Computed values

Compound & Symmetry & Method & Remark & E$_{f}$ [eV atom⁻¹] & measured \\
\hline
ZrPt7Ge2 & I4/mmm & hybrid DFT (HSE06) & doubtful: it includes the strain energy of another functional's geometry & -0.86 & - \\
YRh$_{2}$Ga$_{2}$ & P4/nmm, #129 & DFT (r2SCAN) & - & -0.88 & - \\
NbFe$_{4}$Pt$_{5}$ & P4/mmm, #123 & DFT (PBEsol) & - & -0.29 & - \\
La$_{2}$Zn$_{3}$Ag$_{5}$ & C2, #5 & SOGGA & - & -0.17 & - \\
ordered PbSnSe$_{1.25}$S$_{0.25}$Te$_{0.5}$ & Fmm2, #42 & DFT (r2SCAN) & - & -0.49 & - \\
Ba5SrS6 & C2/m & SevenNet-0 (machine-learned potential) & - & -2.13 & - \\
Ti$_{4}$VGe$_{3}$ & I4/mcm, #140 & DFT (r2SCAN) & - & -0.70 & - \\
BaTiO3 & C2221 & r2SCAN+D3(BJ)-ATM & - & -3.45 & BaTiO3 (P4mm): formation enthalpy -1659.8 kJ/mol (298 K) \\
CsCl-type ThSe & - & DFT (PBEsol) & - & -1.45 & - \\
Pd$_{8}$AgGa$_{2}$ & C2/m, #12 & DFT (PBEsol) & - & -0.36 & - \\
Ni5Ge & C2/m & r2SCAN+rVV10 & doubtful: it includes the strain energy of another functional's geometry & -0.13 & - \\
CaSn$_{2}$S$_{4}$ & Ama2, #40 & hybrid DFT (HSE06) & - & -0.92 & - \\
La$_{2}$Ni$_{4}$AsPN$_{2}$ & Amm2, #38 & DFT (PBEsol) & - & -0.91 & - \\
CaGa4O7 & C2/c & N12 & - & -2.16 & - \\
Ta$_{4}$AuC$_{3}$ & P6$_{3}$/mmc, #194 & r2SCAN+D3(BJ)-ATM+SOC & - & -0.64 & - \\
Hf$_{2}$RuAl$_{3}$ & P6$_{3}$/mmc, #194 & hybrid DFT (HSE06) & doubtful: it includes the strain energy of another functional's geometry & -0.69 & - \\
YAgSnPbS4 & P2/m & TPSS & doubtful: it includes the strain energy of another functional's geometry & -0.89 & - \\
Ti$_{4}$BiSb$_{3}$ & R3, #146 & DFT-LDA & doubtful: it includes the strain energy of another functional's geometry & -0.46 & - \\
NiPd3Au3In2 & Cm & DFT (PBEsol) & - & -0.28 & - \\
VTeI & P2$_{1}$/m, #11 & r2SCAN+D3(BJ) & - & -0.74 & - \\
Ti$_{3}$VFe$_{4}$ & P4/mmm, #123 & DFT (r2SCAN) & doubtful: it includes the strain energy of another functional's geometry & -0.17 & - \\
Bi4Sb2Se4Te5 & Cm & SevenNet-0+D3(BJ) (machine-learned potential) & - & -0.28 & - \\
Nb2Ir9Rh & P4/mmm & optB86b-vdW & - & -0.40 & - \\
Zr$_{4}$Mn & I4/m, #87 & MACE-MPA-0 (machine-learned potential) & - & -0.02 & - \\